First-principles data

Q: What does ωB97X-D3(BJ) give for the product complex for the gas-phase ligand-exchange reaction HfI4 + Zn(C2H5)2 → Hf(C2H5)I3 + Zn(C2H5)I (singlet state)?
A: The entropy with respect to the infinitely separated reactants (298 K, 1 bar) is -151.4 J/(mol K), the I–Zn distance for the extra bond between the two reactants is 2.63 angstrom, the bond order (Mayer) of the additional I···Zn bonding interaction between the reactants is 0.56 and the Hirshfeld charge of the first reactant fragment is -0.04 e.

Q: What does ωB97X-D3(BJ) give for the reactant complex of the gas-phase oxidative addition Pt(CH3)2(cod) + HBr → PtH(CH3)2(cod)Br (singlet; cod: 1,5-cyclooctadiene)?
A: The entropy with respect to the infinitely separated reactants (298 K, 1 bar) is -131.6 J/(mol K) and the Hirshfeld charge of the first reactant fragment is 0.08 e.